- gas-phase dissociation GaMe2(PH3) → GaMe2 + PH3: r2SCAN-D4//ωB97X-D3(BJ) (remark: not checked against measurements) bond dissociation energy at 0 K 0.40 eV
- amorphous form of Ga2O3, O atom (bonded to 3 Ga; 3.63 Å from the defect) at an O vacancy holding one H (charge -1; as H on metal; the missing O was bonded to 3 Ga; nearest metals Ga at 1.8 Å, Ga at 1.9 Å, Ga at 2.4 Å, Ga at 3.3 Å and Ga at 3.6 Å): DFT (r2SCAN) (remark: not checked against measurements; a learned potential made the glass; metals trap two of the electrons, and in HSE06 such forms are almost never as stable as charge +1; without the cell's charged background, about 0.2 eV higher per unit of positive charge; with the core hole its sign may differ) initial-state O 1s binding-energy shift (relative to its element's mean in the defect-free film) -0.44 eV, initial-state O 1s binding-energy shift (relative to the same atom without the defect) 0.03 eV
- gaseous Si2H5(NiPr2)⁻, doublet, anion of: (diisopropylamino)disilane: ωB97X-D3(BJ) (remark: the ion is at best metastable) shortest C-H bond length 1.101 Å, longest C-H bond length 1.106 Å, C-C bond length 1.538 Å, C-N bond length 1.460 Å, Si-N bond length 1.820 Å, shortest Si-H bond length 1.505 Å
- amorphous InGaZnO4 generated with a cooling rate of 3 K/ps, O atom (bonded to 2 In and 2 Zn at 2.02 to 2.19 Å), quenched, defect-free, sample ID 2: LAK on r2SCAN geometries (remark: such values missed their lab check; a learned potential made the glass) quadrupole coupling C_Q of ¹⁷O -2.69 MHz
- one Mo atom on substrate-free graphene with a V6 hole (one C6 ring removed) and one H attached to each of its 6 rim atoms: RPBE on r2SCAN+rVV10 geometries (remark: not checked against measurements; assumes that the spin changes freely) barrier to pass through the sheet from where it lands 2.24 eV
- wurtzite GaN with Sc on 33.3% of the cation sites, stress-free, one quasi-random Ga32Sc16N48 cell: r2SCAN+rVV10 (remark: not checked against measurements) longitudinal sound speed along c at open circuit 7.12 km/s
- the reaction Ti(CH3NCH2)(N(CH3)2)Cl2* → Ti(N(CH3)2)Cl2* + CH3NCH2* on Al-terminated Al3Ti(110): rev-vdW-DF2 (remark: this method missed its lab check) activation barrier from the adsorbed reactant 0.41 eV
- a-GaZnO (Ga:Zn = 1:5), O atom (bonded to 3 Zn at 1.85 to 1.95 Å), quenched, defect-free, sample ID 1: r2SCAN with semicore states (remark: such values missed their lab check; a learned potential made the glass) quadrupole coupling C_Q of ¹⁷O 4.69 MHz
- MoOI2 adsorbed on Si-terminated Mo3Si(110): r2SCAN+rVV10//rev-vdW-DF2 (remark: the same calculation in rev-vdW-DF2 missed its lab check) adsorption energy (negative if bound) -4.69 eV, formation energy (against Mo(s), HI(g), H2O(g) and H2(g)) -3.89 eV
- bare (0001) face of ruthenium, bis(ethylcyclopentadienyl)ruthenium adsorbed on a full inhibitor layer of ethanethiol (bound by EtSH → C2H5S* + ½ H2; 6.3 per nm²), simulation cell cross-section 1.57 nm²: transition-state theory on r2SCAN+rVV10 (remark: not checked against measurements; with estimated vibrations) Arrhenius activation energy of molecular desorption (250 °C) 0.60 eV, log10 of the prefactor of molecular desorption in s⁻¹ (250 °C) 18.2, log10 of the rate constant of molecular desorption in s⁻¹ (150 °C) 11.1, log10 of the rate constant of molecular desorption in s⁻¹ (250 °C) 12.5
- dissociative electron attachment to gas-phase YCl3(NH3) yielding YCl2(NH3)⁻ + Cl: ωB97M-V//ωB97X-D3(BJ) (remark: not checked against measurements) thermochemical threshold energy at 0 K 4.80 eV
- bare W(110), reaction [C4H9N]H* + HfCl4 → [C4H9N]HfCl3* + HCl at a full inhibitor layer of butylamine (bound by BuNH2 → C4H10N* + ½ H2; 6.1 per nm²), less one molecule per cell,, 1.48 nm² cell, gas at 10 Pa: transition-state theory on optB88-vdW//r2SCAN+rVV10 (remark: not checked against measurements; from a constrained structure, not a true saddle; the separated products may be too high; the top may be a constrained point on the way into the layer; with estimated vibrations) log10 of the net rate per site in s⁻¹, ignoring competing reactions (150 °C) -24.0, log10 of the net rate per site in s⁻¹, ignoring competing reactions (250 °C) -19.7, log10 of the net rate per site in s⁻¹, ignoring competing reactions (350 °C) -16.7
- graphite(0001) surface, one impact of a neutral 14 eV Ar atom, incident axis tilted 45° from the surface normal, two top-layer C atoms 1.90 and 0.92 Å off axis, slab T = 0 K: r2SCAN molecular dynamics (remark: one trajectory, not a mean) greatest depth of the Ar (below the host's highest atom, negative above it) -1.63 Å, closest approach of the projectile to any C atom 2.00 Å, greatest recoil energy of any of the slab's C atoms 1.31 eV
- 2×1-reconstructed (100) face of germanium with one hydrogen atom chemisorbed on every dimer atom, band of the antisymmetric N-C stretch of CH3 bonded to N (mixed with the skeletal bend at Ge bonded to three Ge and N; rock of CH3 bonded to N; one mode per cell) at the reacting site after the step Ge-H* + SiMe3(NMe2) → Ge-NMe2* + SiHMe3, supercell cross-section 1.3 nm²: DFT (PBEsol) (remark: not checked against measurements; the product may have lower forms) infrared intensity (per cell, field normal to the surface) 2.4 km/mol
- the aqueous cleavage of the Si-O bond of Si(OSiH3)F2-OSiH3 (a cluster model of SiO2) by H2PO4⁻, 3 further explicit waters, etchant at 1 mol/L, associative path: B3LYP-D4/C-PCM (remark: this method missed its lab check) Gibbs energy rise at 25 °C (between the two points that set ωB97M-V's barrier) 53.8 kJ/mol
- free-standing (010) slab of monoclinic (P21/c) HfO2 with 5 cation layers, uncovered surfaces: one-shot HSE06 on r2SCAN+rVV10 orbitals and geometries (remark: not checked against measurements; it may have no barrier to the lower form; only metastable) surface energy (mean of both faces) 1.79 J/m², energy relative to the bulk monoclinic (P21/c) phase 588.5 meV per cation